Simulation summary

the reaction Zn(C2H5)2F* → Zn(C2H5)2* + F* on W(110) by rev-vdW-DF2 (remark: further bonds break past the saddle) → Zn-F distance in the transition state (breaking bond) 2.54 Å, magnitude of the transition state's imaginary frequency (rigid slab) 123 cm-1, net Bader charge on the adsorbate in the transition state -0.84 e, zero-point correction to the forward barrier -0.02 eV